DFT results

Cu(111) (clean surface), (cyclopentadienyl)tris(dimethylamido)hafnium adsorbed on a full inhibitor layer of thiophene (bound by thiophene → C4H3S* + ½ H2; 4.7 per nm²), less one molecule per cell,, 1.48 nm² supercell, gas pressure 10 Pa / transition-state theory on optB88-vdW//r2SCAN+rVV10 (remark: not checked against measurements; the inhibitors move aside, over an unknown barrier; with estimated vibrations) / log10 θeq of the intact molecule at 250 °C, neglecting reactions -7.3
bare TiN(100), tricarbonyl(cycloheptatriene)molybdenum adsorbed on a full inhibitor layer of trimethoxy(propyl)silane (bound by Si(nPr)(OMe)3 → SiC5H13O2* + CH3O*; 1.7 per nm²), 1.78 nm² cell, gas at 10 Pa / transition-state theory on rev-vdW-DF2//r2SCAN+rVV10 (remark: not checked against measurements; with estimated vibrations) / log10 θeq of the intact molecule at 250 °C, neglecting reactions -10.0
bare W(110), TaCl5 adsorbed on a full inhibitor layer of aniline (bound by aniline → C6H6N* + ½ H2; 2.7 per nm²), less one molecule per cell,, 1.48 nm² cell, gas at 10 Pa / transition-state theory on optB88-vdW//r2SCAN+rVV10 (remark: not checked against measurements; with estimated vibrations) / log10 θeq of the intact molecule at 400 °C, neglecting reactions 0.0
methylated amorphous SiO2 (a model of SiOCH), with 2.8 Si-CH3 and 1.4 OH per nm², trihydrido(trimethylamine)aluminium adsorbed on a full inhibitor layer of (dimethylamino)trimethylsilane (bound by SiMe3(NMe2) + H* → SiC3H9* + C2H7N; 0.7 per nm²), 1.45 nm² cell, gas at 10 Pa / transition-state theory on r2SCAN+rVV10 (remark: not checked against measurements; one patch of a glass that a learned potential made; the slab may have a lower form; with estimated vibrations) / log10 θeq of the intact molecule at 250 °C, neglecting reactions -8.0
amorphous HfO2 with 6.7 OH per 100 Å² of surface, (cyclopentadienyl)trimethoxohafnium adsorbed on a full inhibitor layer of butanethiol (bound by BuSH + OH* → C4H9S* + H2O; 3.3 per nm²), less one molecule per cell,, 1.19 nm² supercell, gas pressure 10 Pa / transition-state theory on rev-vdW-DF2//r2SCAN+rVV10 (remark: not checked against measurements; one patch of a glass that a learned potential made; with estimated vibrations) / log10 θeq of the intact molecule at 250 °C, neglecting reactions -5.8
Ru(0001) (clean surface), bis(ethylcyclopentadienyl)ruthenium adsorbed on a full inhibitor layer of phenylphosphonic acid (bound by PhPO3H2 → PC6H6O3* + ½ H2; 1.9 per nm²), less one molecule per cell,, 1.57 nm² supercell, gas pressure 10 Pa / transition-state theory on rev-vdW-DF2//r2SCAN+rVV10 (remark: not checked against measurements; with estimated vibrations) / log10 θeq of the intact molecule at 250 °C, neglecting reactions -1.7